Hg6In5 [P4/mmm] by PBEsol with the coupling to phonons -> Sommerfeld coefficient 32.55 mJ/(mol K²)
K3OBr [Pm-3m] by r2SCAN+rVV10 with independent particles and r2SCAN+rVV10's gap -> ion-clamped dielectric constant within the independent-particle approximation (IPA) 2.90, difference in optical absorption threshold between polarizations 0.00 eV
La3ONS2 [C2/m] by DFT-r2SCAN -> D_calc 5.24 g/cm3, formation energy with respect to competing phases 4 meV/atom, cohesive energy per atom 6.27 eV atom⁻¹
InNb2CS2 [P-3m1] by r2SCAN, from the Fermi surface -> mean plasma frequency 4.92 eV
Hf2CAs [P63/mmc] by DFT-r2SCAN -> formation energy from the elements -1.1 eV atom⁻¹
Na2Li(NO3)3 [Cc] by DFT-r2SCAN -> magnetic moment per atom 0.0 Bohr magnetons per atom
D022 TaPd3 [I4/mmm] by DFT-r2SCAN -> line resistivity at 8 nm linewidth and 300 K (square cross-section, r2SCAN) 21.5 μΩ-cm
AgMgF5 [P21/m] by DFT-r2SCAN -> calculated Eg 2.0 eV
LaIrGe [P-6m2] by DFT-r2SCAN -> formation energy from the elements -0.9 eV atom⁻¹
K2Cd2SnAs [P4mm] by DFT-r2SCAN -> volume 30 Å³/atom
OsSb2 (osmium diantimonide) [Pnnm], temperature: 300, grain: 50 by Boltzmann equation in PET-MAD, on a structure that the potential relaxed and DFT didn't -> MLIP-BTE fraction of phonon thermal conductivity arising from intermode tunneling at 300 K 0.0 %, relative weight of the four-phonon channel in the scattering of phonons that carry heat, from MLIP-based Boltzmann transport at 300 K 8 %, phonon mean-free-path at a normalised accumulated thermal conductivity of 0.5 at 300 K (Peierls–Boltzmann equation, ML interatomic potential) 69.7 nm, average lattice thermal conductivity at 300 K for a grain size of 50 nm (BTE, machine-learning potential) 8.54 W/(m·K)
FeRhBe2 [Fm-3m] by DFT-r2SCAN -> calculated Eg 0.0 eV
RbSbBrF3 [P-1] by DFT-r2SCAN -> magnetic moment per atom 0.0 Bohr magnetons per atom
Cs6CdC48 [P2/m], wavelength: 633, thickness: 10 by PBEsol, for the best-conducting or the mean polarisation -> lowest plasmon resonance energy (max-conductivity or avg. polarization) 2.19 eV
Ti2SnO6 [C2/c] by DFT-r2SCAN (remark: without LO-TO splitting) -> highest-frequency Γ mode without LO–TO splitting 808 cm^-1
CaGa [Cmcm] by DFT-r2SCAN -> line resistivity at 8 nm linewidth and 300 K (square cross-section, r2SCAN) 29.4 μΩ-cm
Li2TlLuO4 [P21/m] by DFT-r2SCAN -> formation energy from the elements -2.2 eV atom⁻¹
Sc6Rh4Sn [P-6m2] by r2SCAN, for the best-conducting or the mean polarisation (remark: above a zero of ε1 at 0.65 eV that is too damped to count) -> lowest plasmon resonance energy (max-conductivity or avg. polarization) 12.08 eV
NaRh3B2 [P6/mmm] by anisotropic Eliashberg theory in r2SCAN -> Tc (anisotropic Eliashberg, r2SCAN) 1.1 K
monoclinic yttrium niobate by DFT-r2SCAN -> m*_DOS,e 3.63 m_0, minimum directional electron effective mass 1.13 m_0, m*e along the heaviest axis 4.61 m_0, vertical energy gap from the conduction band edge to the next band up 0.26 eV, DOS effective mass md* for holes 2.70 m_0, minimum eigenvalue of the hole effective-mass tensor 1.32 m_0
Ba2NiIrI [P-6m2] by DFT-PBEsol -> ρ(300 K) 102 μΩ-cm
LiPd2CuH [P4/mmm] by anisotropic Eliashberg theory in PBEsol -> superconducting critical temperature Tc (anisotropic Migdal–Eliashberg) 1.3 K
CrO3 (chromium trioxide) [Ama2] by r2SCAN, of the electrons alone, at long wavelengths -> index of refraction 1.934, linear birefringence 0.471 [lab value: CrO3 (Ama2): refractive index 1.634 (film, at 193 nm)]
Na2ZnNiO4 [P2/c] by DFT-r2SCAN -> calculated Eg (direct) 1.32 eV